First-principles data

| crystal | symmetry | case | theory | remark | result | observed |
|---|---|---|---|---|---|---|
| S₆O₁₇ | #1 | - | DFT-r2SCAN | - | theoretical density 2.32 g/cm^3; energy relative to competing phases 22 meV/atom; cohesive energy of the solid 3.96 eV/atom | - |
| Y₄AlO₁₀As | #9 | - | r²SCAN0 | - | atomic volume 13.8 Å³/atom | - |
| TiTc2Si6 | Fmmm | - | DFT-r2SCAN | - | magnetization M 0.00 μB per atom | - |
| MgMo6O12 | R-3 | (21-31) surface | DFT-r2SCAN | - | ionization energy 5.40 eV | - |
| K2HgTe | P4/mmm | (113) surface | DFT-r2SCAN | - | specific surface energy 0.21 J/m2 | - |
| HgOS | R3 | - | r²SCAN+rVV10 | - | theoretical density 7.05 g/cm^3; cohesive energy of the solid 2.93 eV/atom | - |
| strontium metavanadate | #62 | - | DFT-HSE06 | - | computed minimum direct band gap 4.35 eV | - |
| Ca2SnGeTe4 | R-3m | - | DFT-r2SCAN | - | atomic volume 31.4 Å³/atom | - |
| indium | #63 | - | r²SCAN+rVV10 | - | theoretical density 7.33 g/cm^3; cohesive energy of the solid 2.65 eV/atom; electronic DOS g(EF) 0.407 per eV per atom | In (I4/mmm): cohesive energy = 2.6 eV per atom (sublimation energy); In (face-centred tetragonal, I4/mmm): density = 7.3 g/cm³ (293.2 K) |
| Mo₂V₂C₃ | #12 | - | DFT-r2SCAN | - | atomic volume 10.6 Å³/atom | - |
| Mn2O3 | C2/c | - | DFT-HSE06 | - | computed VBM–CBM gap 2.68 eV | Mn2O3 (ζ, perovskite, P-1): band gap = 0.45 eV (direct) |
| Ag₄La₃Li₄As₆ | #8 | - | DFT-r2SCAN | - | theoretical density 6.20 g/cm^3; energy relative to competing phases 7 meV/atom; cohesive energy of the solid 3.67 eV/atom; electronic DOS g(EF) 0.25 per eV per atom | - |
| CrLaB₄ | #55 | - | DFT-HSE06 | - | computed VBM–CBM gap 0.00 eV | - |
| Nb₉Cr₃S₁₆ | #4 | - | DFT-r2SCAN | the magnetic order is undecided | magnetization M 0.00 μB per atom | - |
| Ag₆Cu₄₄KCs₂ | #143 | - | DFT-r2SCAN | - | degree of elongation of the equilibrium particle shape 1; equilibrium morphology flatness 10.99; area fraction of the dominant facet family in the Wulff shape 85 % | - |
| ordered Hf₀.₇₅Ti₀.₂₅O₂ | #121 | - | DFT-HSE06 | - | computed minimum direct band gap 5.33 eV; computed energy gap including spin-orbit interaction 5.15 eV | - |